Simulation summary

Within r2SCAN meta-GGA, rhombohedral NaAl(SO4)2 in R-3 is found to have a magnetic moment per atom of 0.0 Bohr magnetons per atom.
monoclinic HgZn2S3 in Cc was studied in r²SCAN+rVV10, where its magnetic moment per atom equals 0.0 Bohr magnetons per atom.
monoclinic Cs2AgGeCl5 in Cm was studied in r2SCAN meta-GGA, where its magnetic moment per atom equals 0.0 Bohr magnetons per atom.
triclinic KBa4Nb3S12 in P-1 was studied in r2SCAN meta-GGA, where its magnetic moment per atom equals 0.0 Bohr magnetons per atom.
CaTe2O5 in Fmm2 was studied in r²SCAN+rVV10, where its magnetic moment per atom equals 0.0 Bohr magnetons per atom.
tetragonal NaLiIn2 in P4/mmm was studied in r²SCAN+rVV10, where its magnetic moment per atom equals 0.0 Bohr magnetons per atom.
Within r2SCAN meta-GGA, tetragonal NaLi5Sn2 in I-42d is found to have a magnetic moment per atom of 0.0 Bohr magnetons per atom.
Within r²SCAN+D4, rhombohedral GaPH3I3 in R3 is found to have a magnetic moment per atom of 0.0 Bohr magnetons per atom.
Within r²SCAN+rVV10, orthorhombic NiSnSe in Pca21 is found to have a magnetic moment per atom of 0.0 Bohr magnetons per atom.
Within DFT (PBEsol), trigonal Pb3Zn4S4 in P3m1 is found to have a magnetic moment per atom of 0.0 Bohr magnetons per atom.
rhombohedral Li3IrAl4 in R3m was studied in r2SCAN meta-GGA, where its magnetic moment per atom equals 0.0 Bohr magnetons per atom.
orthorhombic RbBiTi2O6 in Amm2 was studied in r2SCAN meta-GGA, where its magnetic moment per atom equals 0.0 Bohr magnetons per atom.
Within r²SCAN+rVV10, CsHgScSe3 in P21/m is found to have a magnetic moment per atom of 0.0 Bohr magnetons per atom.
trigonal CaNb2As2P in P-3m1 was studied in DFT (PBE), where its magnetic moment per atom equals 0.0 Bohr magnetons per atom.
Ta2RePd2 in I4/mmm was studied in r2SCAN meta-GGA, where its magnetic moment per atom equals 0.0 Bohr magnetons per atom.
Within r²SCAN+rVV10, CsBrF4 in Immm is found to have a magnetic moment per atom of 0.0 Bohr magnetons per atom.
LiNiF4 in Cmmm was studied in r2SCAN meta-GGA, where its magnetic moment per atom equals 0.0 Bohr magnetons per atom.
Within r²SCAN+rVV10, LaCuZnAs2 in P3m1 is found to have a magnetic moment per atom of 0.0 Bohr magnetons per atom.
Within DFT (PBE), trigonal LaCuZnSbP in P3m1 is found to have a magnetic moment per atom of 0.0 Bohr magnetons per atom.
Within r2SCAN meta-GGA, cubic LuZn2In in Fm-3m is found to have a magnetic moment per atom of 0.0 Bohr magnetons per atom.
cubic LiPd2Sb in Fm-3m was studied in r2SCAN meta-GGA, where its magnetic moment per atom equals 0.0 Bohr magnetons per atom.
scheelite-type CsTcO4 in I41/a was studied in r2SCAN meta-GGA, where its magnetic moment per atom equals 0.0 Bohr magnetons per atom.
hexagonal In2NbMoS4 in P-6m2 was studied in rev-vdW-DF2, where its magnetic moment per atom equals 0.0 Bohr magnetons per atom.
monoclinic LiLa2N6 in C2/m was studied in r2SCAN meta-GGA, where its magnetic moment per atom equals 0.0 Bohr magnetons per atom.